rev-vdW-DF2 run on 6-layer stack of BN in Ab Bc Ab Ca Bc Ca stacking, stacking listed bottom to top, anions in uppercase (remark: not checked against measurements) finished: mean electrostatic potential at layer 2's atoms minus layer 1's (from the bottom) = 157.2 mV, mean electrostatic potential at layer 3's atoms minus layer 2's (from the bottom) = -134.0 mV, mean electrostatic potential at layer 4's atoms minus layer 3's (from the bottom) = -141.9 mV, mean electrostatic potential at layer 5's atoms minus layer 4's (from the bottom) = -138.0 mV, mean electrostatic potential at layer 6's atoms minus layer 5's (from the bottom) = 102.9 mV